First-principles data

r²SCAN+rVV10 predicts that a freestanding Hf₀.₅Zr₀.₅O₂ membrane with (100) faces and 16 cation layers, derived from the tetragonal P42/nmc polymorph (indexed on a 3.6 × 3.6 × 5.2 Å cell, Hf and Zr in alternate planes, bare) (remark: not checked against measurements) has a spacing between cation layers 7 and 8 (counted from the surface, mean of both faces) of 1.705 Å and a spacing between cation layers 8 and 9 (counted from the surface, mean of both faces) of 1.869 Å.
r²SCAN+rVV10 gives a slab model of the orthorhombic Pca21 ZrO₂ (011) surface (free-standing, 8 cation layers) (polar axis c, in-plane lattice relaxed, with areas as cut, bare, faces named by its polarization as cut) (remark: not checked against measurements; the film left that phase as it relaxed, and what it became depends on the search) a spacing between cation layers 7 and 8 (counted from the polarization's positive face) of 1.096 Å.
r²SCAN+rVV10 predicts that a free-standing (001) film of 12 cation layers cut from polar orthorhombic (Pca21) HfO2 (polar axis c, 1×2 cell, with 1 × (O²⁻ added on the positive face and O²⁻ taken off on the negative face) per 52 Å² cell) (remark: not checked against measurements) has a spacing between cation layers 7 and 8 (counted from the polarization's positive face) of 2.518 Å, a spacing between cation layers 8 and 9 (counted from the polarization's positive face) of 2.518 Å, a spacing between cation layers 9 and 10 (counted from the polarization's positive face) of 2.519 Å, a spacing between cation layers 10 and 11 (counted from the polarization's positive face) of 2.532 Å and a spacing between cation layers 11 and 12 (counted from the polarization's positive face) of 2.701 Å.